Computed values

Calculations on a Sn-for-Ti substitution in TaTiN$_{2}$ [No. 141] (ordered phase of the alloy) with PBEsol on r²SCAN geometries (remark: not checked against measurements) yield a solution energy (against bulk Sn and bulk Ti) of 6.87 eV.
Calculations on a Nb-for-Ti substitution in Ti$_{3}$SiC$_{2}$ [No. 194] (most stable of the symmetry-inequivalent sites) with RPBE on r²SCAN geometries (remark: not checked against measurements) yield a solution energy (against bulk Nb and bulk Ti) of 0.30 eV.
Calculations on Ar in an interstitial position in Ni$_{3}$Si [No. 221] (most stable site, Ar takes a site of Si and pushes that atom out, Ar next to 11 Ni and 1 Si, one Si atom moved from its own site to a site of Ni, host Ni displaced off the lattice sites, Ar taken from Ar gas) with DFT (r2SCAN) (remark: not checked against measurements; the lowest interstitial has a host atom off its site, which may take a high barrier to reach; in the undisturbed crystal it would dissolve less, bind to vacancies more strongly and perhaps move faster; the small cell strains the interstitial, raising its energy) yield a solution energy (without zero-point energy) of 11.83 eV and a solution energy (with zero-point energy) of 11.87 eV.
With RPBE on r²SCAN geometries, we obtain for a Sb-for-Al substitution in AlRh [No. 221] (element-rich limits at μ$_{i}$ = μ$_{i}$(pure element) or where a vacancy formation energy reaches zero, other compounds neglected) (remark: not checked against measurements) a solution energy (Rh-rich, Sb from bulk Sb) of 1.27 eV and a solution energy (Al-rich, Sb from bulk Sb) of 2.86 eV.
With RPBE on r²SCAN geometries, we obtain for a Ca-for-Pd substitution in Pd$_{2}$Si [No. 189] (most stable of the symmetry-inequivalent sites) (remark: not checked against measurements) a solution energy (against bulk Ca and bulk Pd) of 0.08 eV.
Calculations on C trapped at a vacancy of Rh in RhSi [Pnma] (C next to 4 Si and 1 Rh, host Si displaced off the lattice sites, including the vacancy's formation, C taken from diamond, removed Rh referred to the pure element) with r²SCAN+rVV10 on rescaled r²SCAN geometries (remark: not checked against measurements) yield a solution energy (without zero-point energy) of 4.49 eV.
Calculations on a Re-for-Ti substitution in TiRu [No. 221] (element-rich limits at μ$_{i}$ = μ$_{i}$(pure element) or where a vacancy formation energy reaches zero, other compounds neglected) with PBEsol on r²SCAN geometries (remark: not checked against measurements; may not be converged with the cell's size) yield a solution energy (Ru-rich, Re from bulk Re) of 0.88 eV and a solution energy (Ti-rich, Re from bulk Re) of 2.39 eV.
Calculations on interstitial Nb in Ti2N [P42/mnm] with DFT (r2SCAN) (remark: not checked against measurements; it pushes an atom of Ti off its site) yield a solution energy (against bulk Nb) of 5.67 eV.
With PBEsol on r²SCAN geometries, we obtain for indium interstitial in amorphous Ta$_{3}$N$_{5}$ (charge state +3, E$_{F}$ at midgap, averaged over the lowest-energy site of each cell) (remark: not checked against measurements; a learned potential made the glass) a solution energy (against bulk In) of -1.31 eV and a solution energy (against a free In atom) of -4.04 eV.
Calculations on an extra Li atom in amorphous Ru50Ti50 (relaxed from the largest voids, mean over sites) with PBEsol on r²SCAN geometries (remark: not checked against measurements; a learned potential made the glass) yield a solution energy (against bulk Li) of 0.58 eV.
With optB86b-vdW on r²SCAN geometries, we obtain for Ga on Si's site in WSi2 [I4/mmm] (rich limits set by the pure elements or spontaneous vacancies, ignoring other compounds) (remark: not checked against measurements; may not be converged with the cell's size) a solution energy (W-rich, Ga from bulk Ga) of -0.05 eV and a solution energy (Si-rich, Ga from bulk Ga) of 0.41 eV.
Calculations on lithium interstitial in amorphous TiSi$_{2}$O$_{6}$ (charge state +1, E$_{F}$ at midgap, averaged over the lowest-energy site of each cell) with HSE06 on r²SCAN geometries (remark: not checked against measurements; a learned potential made the glass) yield a solution energy (against a free Li atom) of -4.86 eV.
With r²SCAN+rVV10 on rescaled r²SCAN geometries, we obtain for C in an interstitial position in Al$_{3}$Ru$_{2}$ [No. 139] (C in its ground-state site, adjacent to 2 Al and 4 Ru, diamond as the carbon reference state) (remark: not checked against measurements) a solution energy (without zero-point energy) of 1.76 eV.
Calculations on palladium interstitial in amorphous Ta$_{2}$N (initial guess: largest voids, structure relaxed, mean across sites) with DFT (r2SCAN) (remark: not checked against measurements; a learned potential made the glass; the glass settled further at some sites) yield a solution energy (against bulk Pd) of -0.34 eV.
Calculations on Li in an interstitial position in Nb$_{4}$N$_{3}$ [No. 139] with optB86b-vdW on r²SCAN geometries (remark: not checked against measurements) yield a solution energy (against bulk Li) of 3.23 eV.
Calculations on an Os-for-B substitution in HfB$_{2}$ [No. 191] with DFT (r2SCAN) (remark: not checked against measurements; may not be converged with the cell's size) yield a solution energy (against bulk Os and bulk B) of 6.91 eV.
Calculations on a Na-for-Ir substitution in IrO$_{2}$ [No. 136] (element-rich limits at μ$_{i}$ = μ$_{i}$(pure element) or where a vacancy formation energy reaches zero, other compounds neglected) with optB86b-vdW on r²SCAN geometries (remark: not checked against measurements) yield a solution energy (Ir-rich, Na from bulk Na) of -0.30 eV and a solution energy (O-rich, Na from bulk Na) of -3.14 eV.
Calculations on Ar bound to the Al vacancy in AlTiN$_{2}$ [No. 141] (Ar next to 6 N and 3 Ti and 5 Al, one Ti atom moved from its own site to a site of Al, including the vacancy's formation, Ar taken from Ar gas, removed Al referred to the pure element) with PBEsol on rescaled r²SCAN geometries (remark: not checked against measurements) yield a solution energy (without zero-point energy) of 9.79 eV and a solution energy (with zero-point energy from r2SCAN) of 9.85 eV.
With RPBE on r²SCAN geometries, we obtain for a Be-for-B substitution in ZrB$_{2}$ [No. 191] (remark: not checked against measurements; may not be converged with the cell's size) a solution energy (against bulk Be and bulk B) of 0.83 eV.
With DD-PBE0 on r²SCAN geometries, we obtain for an interstitial Sc atom in organosilicate glass (SiCOH) with CH3:Si = 1:1 (charge state +1, E$_{F}$ at midgap, averaged over the lowest-energy site of each cell) (remark: not checked against measurements; the glass is a bond-switching model) a solution energy (against a free Sc atom) of -4.00 eV.
With RPBE on r²SCAN geometries, we obtain for a Fe-for-Al substitution in Al$_{2}$Pt [No. 225] (element-rich limits at μ$_{i}$ = μ$_{i}$(pure element) or where a vacancy formation energy reaches zero, other compounds neglected) (remark: not checked against measurements) a solution energy (Pt-rich, Fe from bulk Fe) of 0.31 eV and a solution energy (Al-rich, Fe from bulk Fe) of 1.63 eV.
With r²SCAN+rVV10 on r²SCAN geometries, we obtain for an isolated Co atom dissolved in a-SiOₓ of composition x = 1.75 (charge state +2, E$_{F}$ at midgap, averaged over the lowest-energy site of each cell) (remark: not checked against measurements; the glass is a bond-switching model) a solution energy (against bulk Co) of 5.10 eV and a solution energy (against a free Co atom) of 0.20 eV.
With RPBE on rescaled r²SCAN geometries, we obtain for O bound to the Mo vacancy in MoP [No. 187] (O coordinated by 2 Mo and 4 P, vacancy formation energy included, O from H$_{2}$O releasing H$_{2}$, removed Mo referenced to elemental Mo) (remark: not checked against measurements) a solution energy (without zero-point energy) of 4.22 eV and a solution energy (with zero-point energy from r2SCAN) of 4.00 eV.
Calculations on an Y-for-W substitution in WC [No. 187] (element-rich limits at μ$_{i}$ = μ$_{i}$(pure element) or where a vacancy formation energy reaches zero, other compounds neglected) with DFT (r2SCAN) (remark: not checked against measurements; may not be converged with the cell's size) yield a solution energy (W-rich, Y from bulk Y) of 4.08 eV and a solution energy (C-rich, Y from bulk Y) of 3.62 eV.
With PBEsol on r²SCAN geometries, we obtain for a Bi-for-Ti substitution in TiB$_{2}$ [No. 191] (element-rich limits at μ$_{i}$ = μ$_{i}$(pure element) or where a vacancy formation energy reaches zero, other compounds neglected) (remark: not checked against measurements; may not be converged with the cell's size) a solution energy (Ti-rich, Bi from bulk Bi) of 10.62 eV and a solution energy (B-rich, Bi from bulk Bi) of 7.23 eV.
Calculations on Cd in an interstitial position in TaB$_{2}$ [No. 191] with PBEsol on r²SCAN geometries (remark: not checked against measurements; it pushes an atom of B off its site) yield a solution energy (against bulk Cd) of 11.37 eV.
With DFT (r2SCAN), we obtain for I bound to the Ti vacancy in TiSi [No. 62] (nearest neighbours of I: 6 Si, 4 Ti, off-lattice Si, with vacancy formation, I from HI → H$_{2}$ release, extracted Ti to elemental Ti) (remark: not checked against measurements) a solution energy (without zero-point energy) of 6.40 eV and a solution energy (with zero-point energy) of 6.42 eV.
With RPBE on r²SCAN geometries, we obtain for a Ni-for-Si substitution in ZrSi$_{2}$ [No. 63] (most stable of the symmetry-inequivalent sites) (remark: not checked against measurements) a solution energy (against bulk Ni and bulk Si) of -0.13 eV.
With HSE06 on r²SCAN geometries, we obtain for an V atom inserted into amorphous Si$_{3}$N$_{4}$ (charge state +3, E$_{F}$ at midgap, averaged over the lowest-energy site of each cell) (remark: not checked against measurements; a learned potential made the glass; the guest binds to a flaw of the glass in some cells) a solution energy (against a free V atom) of -2.67 eV.
With PBE0-D3(BJ) on r²SCAN+rVV10 geometries, we obtain for one Ar atom in amorphous InGaZnO$_{4}$ network (most favorable site in one cell, center to nearest glass atom 1.12 Å before insertion, shortest contact after insertion 2.69 Å for Ar–O) (remark: not checked against measurements; a learned potential made the glass; bonds of the glass change) a solution energy (from the free gas, negative if bound) of 1.41 eV.
Calculations on Pt on C's site in Ta2AlC [P63/mmc] with DFT (r2SCAN) (remark: not checked against measurements) yield a solution energy (against bulk Pt and diamond) of 7.00 eV.
Calculations on an added Ru atom in a-SiBCN (8% H) (charge 0 e, most stable site in each amorphous cell, cell-averaged) with r²SCAN+rVV10 on r²SCAN geometries (remark: not checked against measurements; the glass is a bond-switching model; the guest binds to a flaw of the glass in some cells; the glass settled further in some cells) yield a solution energy (against bulk Ru) of 1.41 eV and a solution energy (against a free Ru atom) of -5.26 eV.